We ran r2SCAN on HSE06 geometries on interstitial O in monoclinic gallium oxide (charge -1, spin 1/2, about Ci symmetry, nucleus: O with 2 Ga at 2.00 Å and 2 O at 2.13 Å, part of the defect and with the most spin) (remark: this charge is never the stable one; in a test radical the isotropic part was over 25% off the all-electron value) and found that its isotropic ¹⁷O hyperfine constant A$_{iso}$ is -87.8 MHz and its anisotropic ¹⁷O hyperfine coupling constant b (A∥ = a + 2b) is -111 MHz.
When gaseous WF5(NEt2) (name: (diethylamido)pentafluorotungsten) is calculated with binary-encounter-Bethe (BEB) theory on Hartree-Fock orbitals with an ωB97M-V threshold (remark: not checked against measurements; Hartree-Fock's electronic state may differ from DFT's), the rate coefficient for ionization by electron impact (Maxwell–Boltzmann distribution, k_BT_e = 2 eV) is 1.4e-16 m³/s, the rate coefficient for ionization by electron impact (Maxwell–Boltzmann distribution, k_BT_e = 3 eV) is 1.4e-15 m³/s, the rate coefficient for ionization by electron impact (Maxwell–Boltzmann distribution, k_BT_e = 5 eV) is 1.2e-14 m³/s and the rate coefficient for ionization by electron impact (Maxwell–Boltzmann distribution, k_BT_e = 10 eV) is 8.9e-14 m³/s.
When one Sc atom on suspended single-layer h-BN with a 21.8° tilt GB made of 5-7 rings, B-B bonded (landing site for approach from below) is calculated with r2SCAN+rVV10 (remark: this method missed its lab check), the z − z$_{mid}$, with z$_{mid}$ the mid-plane of the sheet is -1.71 Å.
When an O atom (bonded to 1 In, 1 Ga and 1 Zn at 1.86 to 2.09 Å) in InGaZnO$_{4}$ (amorphous, quench rate = 3 K/ps) (defect-free, melt-quenched sample 1) is calculated with r2SCAN meta-GGA (remark: such values missed their lab check; a learned potential made the glass), the ¹⁷O QCC (C_Q) is 4.95 MHz and the EFG asymmetry parameter η is 0.40.
When an O vacancy holding one H in amorphous In-Zn oxide (In:Zn = 1:5) is calculated with DD-PBE0 (remark: a learned potential made the glass; not checked against measurements), the site-to-site standard deviation of the lowest H hopping barrier, metal-to-metal hops, q = +1 is 0.62 eV.
When an ordered monolayer of the carboxylic acid C12H22O2 (R-COOH → RCOO* + H*, R = undec-10-enyl, H* on a surface anion) on bare monoclinic HfO2(-111) is calculated with rev-vdW-DF2 (remark: this kind of calculation missed its lab check), the grafting density σ with the lower energy per molecule (tested at 2.29 and 4.58) is 2.29 molecules/nm².
When substitutional Hf at a top-layer Si site of the Si-terminated IrSi(011) surface (indexed with b < a < c) is calculated with BEEF-vdW on rescaled rev-vdW-DF2 geometries (remark: the same calculation in rev-vdW-DF2 missed its lab check on pure metals), the E$_{f}$(Hf_Si) with respect to solid Hf and Si is 0.03 eV.
We ran rev-vdW-DF2 on r2SCAN+rVV10 geometries on the reaction Al-O + NH3 → Al-NH2 + H-O of one molecule with one Al-O bond in Zr$_{2}$Al$_{2}$O$_{7}$ (amorphous) (single site chosen for a low-energy product: bond length 1.79 Å, Al under attack bound to 4 O, departing O bound to 2 Al and 1 Zr with angles of 112° and 135° to that bond) (remark: not checked against measurements; a learned potential made the glass; other bonds change too; the search is unsure in glasses with a metal) and found that its energy of the molecular precursor state relative to the gas-phase molecule plus the empty glass is 1.05 eV.
When the reaction AlCl3(g) → AlCl2* + Cl* (dissociative adsorption) at the two atoms of one dimer (bare Si and bare Si) on (001)-oriented Si with an otherwise H-saturated 2×1 surface reconstruction (2.36 nm² surface cell) is calculated with RPBE//r2SCAN+rVV10 (remark: not checked against measurements), the binding energy of the reactant to the surface (negative if bound) is -1.46 eV and the ΔE$_{rxn}$ (separated reactants → product) is -1.38 eV.
We ran harmonic transition-state theory on RPBE//rev-vdW-DF2 on the surface reaction ScCp2Cl(ads) + AlH$_{3}$(ads) → ScCp2(ads) + AlH$_{3}$Cl(ads) on Al/Sc-terminated Al$_{3}$Sc(111) (remark: a lower path, on which other bonds change too, may exist; only an estimate, as no saddle converged) and found that its log10 of the site-normalized forward rate constant in s⁻¹ at unit coverages, 200 °C is 1.9, its log10 of the site-normalized forward rate constant in s⁻¹ at unit coverages, 300 °C is 3.8, its log10 of the site-normalized forward rate constant in s⁻¹ at unit coverages, 400 °C is 5.0 and its lg(k$_{rev}$/s⁻¹) at 300 °C, site-normalised, unit coverages is 9.6.
When an O atom (bonded to 3 Ga; 3.90 Å from the defect) at an O vacancy holding two H (charge +2; as one H on metal and a hydroxyl; the missing O was bonded to 1 Ga and 3 Zn; nearest metals Ga at 1.9 Å, Zn at 1.9 Å, Zn at 2.1 Å, Zn at 2.8 Å and Zn at 3.3 Å) in amorphous oxide of Ga and Zn in the atomic ratio 1:2 is calculated with HSE06 on r2SCAN geometries (remark: such values missed their lab check; a learned potential made the glass), the ¹⁷O QCC (C_Q) is 4.96 MHz.
When a H interstitial in 3C-silicon carbide (1E20 defects/cc, defect charge -1, free-carrier scattering off) is calculated with r2SCAN + T-matrix and Boltzmann transport (remark: this method missed its lab check on dopants that give free carriers; the defect's scattering is probably a little low; may not be converged in the phonon mesh), the k$_{L}$ (T = 200 K) is 541 W/mK, the k$_{L}$ (T = 400 K) is 241 W/mK and the k$_{L}$ (T = 600 K) is 159 W/mK.